Ca5As4P4 (C2/m)
functional: HSE06
shortest interatomic distance: 2.147 Å

TiPd4Al3 (11-20) (#166), 6.5 Å thick layer
functional: HSE12
calculated band gap Eg: 0.0 eV

BaPb3 (0001) (#166), 14.3 Å thick layer
functional: r²SCAN
avg. NN distance rNN: 3.370 Å
film thickness (nucleus to nucleus): 11.27 Å
shortest interatomic distance: 3.176 Å

D03 Fe3Ge (110), 4.0 Å thick layer
functional: HSE06
average DOS within approximately ±0.2 eV of the Fermi level: 0.346 states/eV per atom
spin polarization around the Fermi energy: -34.95 %
largest on-site spin moment: 3.131 Bohr magnetons

Sc5SiTe4 (#87), substitutional Al on the Si site, 1/4 substitution
functional: HSE06
average DOS within approximately ±0.4 eV of the Fermi level: 0.409 states/eV per atom

ordered Ge0.25Si0.75 (001) (#59), 10.9 Å slab, dangling bonds saturated with H
functional: WC
calculated band gap Eg: 1.1 eV

ZrMoSeTe3 (#156)
functional: r²SCAN
average DOS within approximately ±0.4 eV of the Fermi level: 0.315 states/eV per atom

ordered Cd0.6Zn0.4S (100) (#44), 5.9 Å thick layer
functional: r²SCAN
calculated minimum direct band gap: 2.357 eV